First-principles data

According to r2SCAN molecular dynamics, the recoil ejection of Cl from the surface of hydroxylated monoclinic HfO2(-111), with 2.3 terminal OH and 2.3 bridging OH per nm², then modified (OH replaced by Cl: 0.8 per nm²) (outermost Cl atom with 3 Cl-Hf bonds to the surface, 6.254 eV recoil along the outward surface normal, 1.31 nm² cell, 0 K, single trajectory) (remark: the fragment may still share charge with the slab where its flight was stopped) has an atomic-sphere magnetic moment of the Cl at t = 8.8 fs of 0.00 μB, an atomic-sphere magnetic moment of the Cl at t = 19.3 fs of 0.00 μB, an atomic-sphere magnetic moment of the Cl at t = 28.3 fs of 0.00 μB, an atomic-sphere magnetic moment of the Cl at t = 38.8 fs of 0.00 μB and an atomic-sphere magnetic moment of the Cl at t = 50.8 fs of 0.00 μB.